Task: estimate the PET-OMat-S (machine-learned potential) result for a neutral aluminum vacancy in Al<sub>2</sub>Se<sub>3</sub> (space group No. 109) (30-atom supercell, Al-rich conditions).
Answer: formation enthalpy 3.2 eV